DFT results

## single adsorbed silver atom on (0001)-oriented cobalt strained 3% in biaxial tension
transition-state theory on RPBE results
remark: not checked against measurements; only a scale, as the barrier is under 3 kT
hop frequency per pathway in the easiest direction at 25 °C: 2e+11 s⁻¹
hop frequency per pathway in the easiest direction at 100 °C: 2.7e+11 s⁻¹
hop frequency per pathway in the easiest direction at 250 °C: 3.9e+11 s⁻¹
hop frequency per pathway in the easiest direction at 400 °C: 4.8e+11 s⁻¹

## non-crystalline In–Ga–Zn oxide with [In]:[Ga]:[Zn] = 1:4:1, In atom (neighbours O at 2.08, 2.16, 2.20, 2.34 and 2.43 Å; H at 1.84 Å; nearest metal Ga at 3.19 Å; 1.84 Å from the defect) at an O vacancy holding one H (charge -1; as H on metal; the missing O was bonded to 1 In, 2 Ga and 1 Zn; nearest metals Zn at 2.1 Å, In at 2.2 Å, Ga at 2.2 Å, Ga at 2.8 Å and Zn at 3.1 Å)
r²SCAN results
remark: not checked against measurements; a learned potential made the glass; it may ionize in a larger cell; metals trap two of the electrons, and in HSE06 such forms are almost never as stable as charge +1; without the cell's charged background, about 0.2 eV higher per unit of positive charge; with the core hole its sign may differ
initial-state In 1s binding energy relative to the average for indium in the defect-free film: -0.32 eV
initial-state In 1s core-level binding energy shift relative to the same atom in the defect-free structure: -0.29 eV

## Zr-O bond scission in Zr(OH)3-OSi(OH)3 (Zr silicate cluster model) by H2O2 in water without O-O bond cleavage, 3 further explicit waters, etchant at 1 mol/L, a path on which the metal first binds the new group
ωB97M-V/SMD//B3LYP-D4 results
remark: this method missed its lab check; includes the metal's uptake of water; the metal may hold too few waters; forms with a further bridge, which can be much lower, were left out
ΔE_elec of the reactant complex vs. separated reactants: -118.8 kJ/mol
electronic energy of TS3 (2 H transfers) relative to the separated reactants: -95.9 kJ/mol

## bare Mo(110) surface, band of the C-O stretch of O bonded to C and two Mo (the higher in wavenumber of 2 such; one mode per cell) at the reacting site after the step W(CO)6 → W(CO)5* + CO*, 1.1 nm² cell
GGA-PBEsol results
remark: the product may have lower forms
mean length of the bonds involved in the stretch: 1.281 angstrom